DFT results

According to vdW-DF3-opt2, Ga2B2AsBi3 [C2] has a V/N of 23.8 Å^3/atom.

According to HSE06 hybrid DFT, Lu3CuO6 [P-1] has a calculated lowest direct bandgap of 2.468 eV.

At the r2SCAN meta-GGA level, TaNb2P5 [Cmc2_1] shows a calculated VBM–CBM gap of 0.00 eV.

At the PET-OMat-S (machine-learned potential) level, Ta5Cu [Cmmm] shows a minimum optical phonon frequency ω_min at the Γ point (imaginary modes negative) of 75.14 cm^-1.

According to DFT-LDA, Sr2InSi [Amm2] has a formation enthalpy of -0.49 eV/atom.

According to r2SCAN meta-GGA, Nb2VAu9 [P-3m1] (remark: without LO-TO splitting) has a highest phonon wavenumber at q = 0 (without LO–TO splitting) of 174 cm^-1.

At the SevenNet-0+D3(BJ) (machine-learned potential) level, SrAcInO4 [I4mm] shows a V/N of 15.7 Å^3/atom.

At the DFT (PBEsol) level, MgPt2 [P-62m] shows a V/N of 15.2 Å^3/atom.

At the r2SCAN meta-GGA level, AgSO4 [I-4] shows an a of 5.892 Å, a D_calc of 4.165 g/cm3 and an average distance from each atom to its closest neighbor of 1.600 Å.

According to r2SCAN meta-GGA, Zr6IrPd [I4/mmm] has a V/N of 20.5 Å^3/atom.

At the PET-OMat-S (machine-learned potential) level, MnReAl10 [Imm2] shows a G_H of 77.45 GPa, an isotropic Young's modulus in the Voigt–Reuss–Hill (VRH) scheme of 192.7 GPa, a frequency of the highest optical mode at Γ in the computed cell of 403.3 cm^-1, a ΔE_mix vs. P-62m MnAl5 and P-62m ReAl5 of -6.765 meV atom⁻¹, a Poisson's ratio (Hill) of 0.244 and a polycrystalline longitudinal sound velocity of 6.938 km/s.

According to DFT (PBEsol), ZnPSe [Pmn2_1] (using the CoPSe cell parameters) has a density of electronic states g(E) within roughly 0.2 eV on either side of the Fermi level of 0.318 states/eV per atom, an intraband plasma frequency ω_p (isotropic average) of 5.976 eV and an orientation-averaged ρλ product of 11.35 10⁻¹⁶ Ω m².

At the HSE06 hybrid DFT level, Pb4SnS4Se [R-3m] shows a formation enthalpy of -0.53 eV/atom.

According to BEEF-vdW, HfIrGa5 [P4/mmm] has a density of electronic states g(E) within roughly 0.2 eV on either side of the Fermi level of 0.402 states/eV per atom.

At the GW (G0W0@HSE06) level, AlB3N4 [P-4m2] shows a calculated VBM–CBM gap of 5.18 eV.

At the MS1 level, HfNb2Mo3 [Amm2] shows a density of electronic states g(E) within roughly 0.2 eV on either side of the Fermi level of 0.877 states/eV per atom.

At the DFT (PBEsol) level, Rb3TeH [Pm-3m] shows a minimum optical phonon frequency ω_min at the Γ point (imaginary modes negative) of 40.76 cm^-1.

At the vdW-DF3-opt2 level, Cs2PbF6 [P-3m1] shows a V/N of 19.6 Å^3/atom.

According to r2SCAN meta-GGA, Ga4AlP4Sb [Imm2] (biaxially strained by -2% in the (001) plane) has an E_strained − E_unstrained of 7.639 meV atom⁻¹ and an average in-plane normal stress (+ tensile, − compressive) of -2.873 GPa.

At the DFT (PBEsol) level, BaCaGe4Se10 [P1] shows a θ_D from the mean sound velocity of 186.1 K.

According to DFT (PBEsol), FrK3I4 [Cmmm] has a calculated VBM–CBM gap of 3.64 eV.

At the r2SCAN meta-GGA level, LaMn2Ge2N [Cmmm] (biaxially strained by +1% in the (001) plane) shows a calculated VBM–CBM gap of 0.00 eV.

According to GLLB-SC, 1T-PtS2 (+1.5% [1-100]/[0001] shear strain) has a calculated VBM–CBM gap of 1.00 eV. When unstrained PtS2 (P-3m1) is measured, the band gap is 0.95 eV (layer-type structure).

According to optB88-vdW, CdLa3O [Pm-3m] (under uniaxial strain of -1% in the [110] direction) has a V/N of 26.1 Å^3/atom.

According to PET-MAD-S 1.6 (machine-learned potential), TaNb3V2C3 [P3m1] has a bulk elastic modulus of 204 GPa.

According to MN12-L, LaBiO2Se [P21/m] (-3% uniaxial strain along [001]) has a calculated lowest direct bandgap of 2.482 eV.

At the G0W0+BSE level, Sr2SnO4 [P21/m] (at 4 GPa) shows an E_B of the lowest-lying direct exciton of 0.781 eV, an energy of the first bright exciton of 3.925 eV and a refractive index at 589 nm including excitonic effects of 1.886.

At the DFT (PBEsol) level, Cu2InAlS4 [I-42m] (remark: doubtful) shows a mean clamped-ion dielectric constant of 8.292 and a long-wavelength refractive index n_∞ averaged over polarisation directions of 2.880.

At the PET-OMat-S (machine-learned potential) level, MnCoNi10 [C2/m] shows a bulk elastic modulus of 185 GPa.

According to HSE06 hybrid DFT, CaZnTa2N2O4 [I-42m] (remark: doubtful: it includes the strain energy of another functional's geometry) has a ΔE_mix vs. I4/mcm CaTaNO2 and I4/mcm ZnTaNO2 of -2.178 meV atom⁻¹.

At the r2SCAN+SOC level, In7Sn2 [P-31m] (+1.6% biaxial strain in the (11-20) plane, other dimensions held) (remark: doubtful) shows a density of electronic states g(E) within roughly 0.2 eV on either side of the Fermi level of 0.444 states/eV per atom.

At the r2SCAN meta-GGA level, Au2Al2Se3Te [C2] shows an a of 12.64 Å, a lattice constant b of 6.029 Å, a c-axis length of 6.092 Å, a D_calc of 6.557 g/cm3, an average distance from each atom to its closest neighbor of 2.464 Å and an interaxial angle β in the conventional cell of 117.6 degrees.